DFT results

| formula | system | method | remark | result |
|---|---|---|---|---|
| step in which adsorbed Si<sub>2</sub>H<sub>6</sub> and adsorbed F react to give adsorbed SiH<sub>3</sub>SiH<sub>2</sub> and adsorbed HF on Si/Ti-terminated Ti<sub>5</sub>Si<sub>3</sub>(0001) | - | optB88-vdW//rev-vdW-DF2 | the same calculation in rev-vdW-DF2 missed its lab check; the program warned about an electronic state; a much lower path may exist | activation energy relative to the separately adsorbed reactants 2.96 eV |
| 2H-aluminum nitride | Li<sub>Al</sub>–C<sub>N</sub> center, charge -2, spin 1/2, about C3v symmetry, nucleus: Al with 1 C at 1.89 Å and 3 N at 1.89 to 1.94 Å, 1.89 Å from the atom with the most spin, mean of 3 alike | r2SCAN on HSE06 geometries | the isotropic part lacks core polarization | isotropic hyperfine parameter a for ²⁷Al -36.5 MHz; b(²⁷Al) = (A<sub>∥</sub> − A<sub>iso</sub>)/2 1.63 MHz |